| crystal | system | theory | remark | result |
|---|---|---|---|---|
| side-chain bond scission in cyclo[C(C(CH2)(CH3))CHCHC(CH3)CHCH]* to form cyclo[C(C(CH)(CH3))CHCHC(CH3)CHCH]* and H* on Ru(10-11) | - | r2SCAN+rVV10//rev-vdW-DF2 | not checked against measurements | reaction energy (each species adsorbed separately) -0.25 eV |
| *CHCHCHC → *CHCHC + *CH on the Si-terminated (110) facet of Mo3Si | - | r2SCAN+rVV10//rev-vdW-DF2 | not checked against measurements | reaction energy (each species adsorbed separately) 0.12 eV |
| loss of one H atom from adsorbed SiHOH to the Mo(110) surface, leaving SiOH* and H* | - | rev-vdW-DF2 | not checked against measurements | reaction energy (each species adsorbed separately) -0.39 eV |
| loss of one H atom from adsorbed CH3C(CH)OH to the Ir(211) surface, leaving CH3C(CH)O* and H* | - | rev-vdW-DF2 | not checked against measurements | reaction energy (each species adsorbed separately) -0.61 eV |
| the reaction SiF3I* → SiF3* + I* on Ni-terminated δ-Ni2Si(100) (axes b < a < c) | - | optB88-vdW//rev-vdW-DF2 | not checked against measurements | reaction energy (each species adsorbed separately) -1.48 eV |
| bare TiN(100) slab | reaction RuO4 → RuO3* + O* at a full inhibitor layer of pyrrole (bound by pyrrole → C4H4N* + ½ H2; 3.9 per nm²), less one molecule per cell,, 1.78 nm² cell | optB88-vdW//r2SCAN+rVV10 | not checked against measurements; other bonds change too; the inhibitors move aside, over an unknown barrier | reaction energy (from the separated reactants to the adsorbed products) -6.95 eV |
| Si(100)-(2×1), with one F on each dimer atom | etch step (*Si)2(*SiF)Si• + F2(g) → (*Si)2(*SiF)SiF + F(g) (the dangling bond taking F from F2), 1.18 nm² cell | HSE06-D3(BJ)//r2SCAN+rVV10 | not checked against measurements; other bonds change too | reaction energy (from the separated reactants to the separated products) -4.05 eV |
| fluorine transfer from adsorbed Al(CH3CH(CH2)CH3)F to the Al-terminated RuAl(100) surface leaving adsorbed Al(CH3CH(CH2)CH3) | - | r2SCAN+rVV10//rev-vdW-DF2 | this method puts whole depositions too far uphill | reaction energy (each species adsorbed separately) 0.92 eV |
| W(110), with half a layer of O in threefold hollows (2×1) | reaction MoO2Cl2 → MoO2Cl* + Cl* (dissociative adsorption), 1.13 nm² cell | rev-vdW-DF2//r2SCAN+rVV10 | not checked against measurements; other bonds change too | reaction energy (from the separated reactants to the product) -2.21 eV |
| MgF2(110) | ligand transfer F* + SiHCl(CH3)2 → Cl* + SiHF(CH3)2, which hands Cl to a top Mg atom (originally bonded to 5 F), 1.58 nm² cell | HSE06-D3(BJ)//r2SCAN+rVV10 | not checked against measurements; the ligand ends on another atom | reaction energy (from the separated reactants to the separated products) -0.07 eV; desorption energy of the gaseous product 0.58 eV |
| surface reaction SiClF2(ads) → SiClF(ads) + F(ads) on C49-TiSi2(021) with Si termination (lattice parameters a < c < b) | - | rev-vdW-DF2 | not checked against measurements | reaction energy (each species adsorbed separately) 0.01 eV |
| SiHN(C(CH3)(NCH3))(CH3)* → SiN(C(CH3)(NCH3))(CH3)* + H* on the Si-terminated IrSi(011) surface (b < a < c) | - | rev-vdW-DF2 | not checked against measurements | reaction energy (each species adsorbed separately) -0.03 eV |
| Ir(CH2CHCH2)* + H* → Ir* + CH3CHCH2* over the Al/Ir-terminated IrAl (110) surface | - | RPBE//rev-vdW-DF2 | this method puts whole depositions too far uphill | reaction energy (each species adsorbed separately) 0.94 eV |
| AlH(CH3)Cl_ad → Al(CH3)Cl_ad + H_ad on Al-terminated γ-TiAl (110) | - | RPBE//rev-vdW-DF2 | this method puts whole depositions too far uphill | reaction energy (each species adsorbed separately) -0.42 eV |
| *CH3CH(CH2)NC(CH3)NCH(CH3)CH3 → *CH3CH(CH3)NC(CH3)NC(CH2)CH3 + *H on theta-CuAl2(001) (Al-terminated) | - | rev-vdW-DF2 | not checked against measurements | reaction energy (each species adsorbed separately) 0.32 eV |
| amorphous Al2O3 surface bearing 7.2 OH groups per nm² | reaction Mo(cht)(CO)3 → Mo(cht)(CO)2* + CO (Mo(cht)(CO)3 = tricarbonyl(cycloheptatriene)molybdenum) at a full inhibitor layer of acetylacetone (enol) (bound by Hacac + OH* → C5H7O2* + H2O; 3.6 per nm²), 1.11 nm² cell | rev-vdW-DF2//r2SCAN+rVV10 | not checked against measurements; a surface atom is drawn up, over an unknown barrier; one patch of a glass that a learned potential made; the slab has a lower form | reaction energy (from the separated reactants to the adsorbed products) 1.76 eV; reaction energy (from the separated reactants to the separated products) 2.05 eV |
| SiH2OC(CH3)(CHC(CH3)(O))* → acac* + SiH2* on Co/Si-terminated CoSi(100) | acac: acetylacetonate | RPBE//rev-vdW-DF2 | not checked against measurements | reaction energy (each species adsorbed separately) 0.55 eV |
| pristine monoclinic HfO2(-111) | ligand transfer O* + PCl3 → O-PCl2* + Cl*, which hands Cl to a top Hf atom (originally bonded to 6 O), 1.31 nm² cell | ωB97M-V//r2SCAN+rVV10 | not checked against measurements; the ligand ends on another atom | reaction energy (from the separated reactants to the product) -3.08 eV; reaction energy (from the separated reactants to the product, at the best site found) -3.20 eV |
| amorphous SiO2 surface bearing 4.1 OH groups per nm² | reaction O-H* + Hf(MeCp)2Me(OMe) → O-Hf(MeCp)2Me* + MeOH (Hf(MeCp)2Me(OMe) = methoxo(methyl)bis(methylcyclopentadienyl)hafnium) at a full inhibitor layer of butylphosphonic acid (bound by BuPO3H2 + OH* → PC4H10O3* + H2O; 3.4 per nm²), 1.45 nm² cell | r2SCAN+rVV10 | not checked against measurements; one patch of a glass that a learned potential made; the separated products may be too high; the slab has a lower form | reaction energy (from the separated reactants to the separated products) 2.30 eV |
| clean Cu(111) surface | reaction Zr(NMe2)4 → Zr(NMe2)3* + NMe2* (Zr(NMe2)4 = tetrakis(dimethylamido)zirconium) at a full inhibitor layer of acetic acid (bound by AcOH → C2H3O2* + ½ H2; 6.7 per nm²), less one molecule per cell,, 1.48 nm² cell | rev-vdW-DF2//r2SCAN+rVV10 | not checked against measurements; the inhibitors move aside, over an unknown barrier | reaction energy (from the separated reactants to the adsorbed products) -0.88 eV |
| Si(001)-(2×1) with no spectator adsorbates around the reaction site | reaction SiH2* → SiH* + H* (decomposition of an adsorbed fragment; the group's H moves to a surface Si atom that is bonded to its site) bridging neighbouring atoms of two dimers in one row (Ge and Ge), 2.36 nm² cell | RPBE//r2SCAN+rVV10 | not checked against measurements; a state with two lone dangling bonds may have a lower, spin-polarized form | reaction energy -0.02 eV |
| a-Si4O5N2 | reaction Si-N + HF → Si-F + H-N of one molecule with one Si-N bond, at one 1.71 Å bond picked as typical, with the attacked Si bonded to 1 O and 3 N, and the leaving N to 3 Si at angles of 113° and 119° to the bond | rev-vdW-DF2 on r2SCAN+rVV10 geometries | the same calculation in r2SCAN+rVV10 missed its lab check on reaction energies; a learned potential made the glass; the attacked bond doesn't fully break | reaction energy (from the free gas and the empty glass, negative if favourable) 0.39 eV |
| the reaction cyclo[C(CHC)CCHCHCH]* + O* → cyclo[C(CHC)CCCHCH]* + OH* on Rh(211) | - | r2SCAN+rVV10//rev-vdW-DF2 | not checked against measurements; the slab's lower magnetic state isn't used | reaction energy (each species adsorbed separately) -0.02 eV |
| transfer of C2H5 from adsorbed Al(C2H5) to the Al/Rh-terminated RhAl(110) surface, leaving Al* | - | r2SCAN+rVV10//rev-vdW-DF2 | this method puts whole depositions too far uphill | reaction energy (each species adsorbed separately) 1.00 eV |
| loss of one H atom from adsorbed CHC to the Pt(111) surface, leaving C2* and H* | - | r2SCAN+rVV10//rev-vdW-DF2 | not checked against measurements | reaction energy (each species adsorbed separately) 0.73 eV |
| reaction Al(EtCp)(CH3)* → Al(CH3)* + (EtCp)* on Al/Co-terminated CoAl(110) | - | rev-vdW-DF2 | this method puts whole depositions too far uphill | reaction energy (each species adsorbed separately) 0.03 eV |
| surface reaction SiH4_ad → SiH3_ad + H_ad on Si-terminated MoSi2(112) (tetragonal phase) in the presence of 7.3 coadsorbed O per nm² | 1.24 nm² cell | r2SCAN+rVV10//rev-vdW-DF2 | not checked against measurements; the surface itself rearranges; the layer rearranges into a lower form than its reference; the layer has a lower arrangement that the search missed; may include a further rebuilding of the surface | reaction energy (each species adsorbed separately) -1.33 eV |
| AlN(0001) with three NH2 and one NH3 per four surface Al atoms | reaction N-H* + MoO2(acac)2 → N-MoO(OH)(acac)2* (MoO2(acac)2 = bis(acetylacetonato)dioxomolybdenum), 1.00 nm² cell | optB88-vdW//r2SCAN+rVV10 | not checked against measurements; other bonds change too; the polar slab has an unscreened field | reaction energy (from the separated reactants to the adsorbed products, with the surface annealed) -0.81 eV |
| O-loss step CH2C(O)CHC(CH2)O* → CH2CCHC(CH2)O* + O* on the ScSi(010) slab (Sc/Si-terminated, bulk cell edges c < a < b) | - | RPBE//rev-vdW-DF2 | not checked against measurements; the program warned about an electronic state | reaction energy (each species adsorbed separately) 0.09 eV |
| disordered RuO2 layer on Ru(0001), with 3.8 OH per nm² (a model of ruthenium's native oxide) | reaction SiMe2(NMe2)2 → SiC6H18N2(H)* (in which the surface's O-H bond parts, with what it took from the surface in brackets; SiMe2(NMe2)2 = bis(dimethylamino)dimethylsilane), 1.57 nm² cell | rev-vdW-DF2//r2SCAN+rVV10 | not checked against measurements; its electronic state is in doubt; one patch of a glass that a learned potential made | reaction energy (from the separated reactants to the adsorbed products) -1.46 eV |
| hydroxylated hexagonal La2O3(0001) slab with a surface OH concentration of 10.0 nm⁻² | reaction aniline → NHPh* + H* (by N-H scission), 1.20 nm² cell | ωB97M-V//r2SCAN+rVV10 | not checked against measurements; the product is barely a minimum; the slab has a lower form; the surface has many forms, and lower ones may exist | reaction energy (from the separated reactants to the adsorbed products) -0.64 eV |
| amorphous MoO3 with 4.1 OH per nm² (a model of molybdenum's native oxide) | reaction O-H* + Hf(MeCp)2Me(OMe) → O-Hf(MeCp)2Me* + MeOH (Hf(MeCp)2Me(OMe) = methoxo(methyl)bis(methylcyclopentadienyl)hafnium), 1.46 nm² cell | HSE06-D3(BJ)//r2SCAN+rVV10 | not checked against measurements; one patch of a glass that a learned potential made | reaction energy (from the separated reactants to the separated products) -1.36 eV |